Sn5MgO6 (P4mm), +0.8% biaxial strain in the (001) plane by DFT (LDA) → calculated band gap 0.48 eV